Simulation summary

monoclinic Al$_{8}$P$_{5}$Sb$_{3}$ (space group Pm), (010) in-plane biaxial strain of +2.25%, no out-of-plane cell relaxation | optB86b-vdW | theoretical minimum vertical band gap: 0.535 eV
tetragonal NaLiS (space group P4/nmm) | mBEEF | theoretical minimum vertical band gap: 4.385 eV